DFT results

compound  space group  method  d_min(P–first shell) [Å]  longest P bond length in the first coordination shell [Å]
NaP3O8  No. 12  hybrid DFT (HSE06)  1.462  1.696
Ba2Ge2AsP3  No. 5  hybrid DFT (HSE06)  2.321  2.338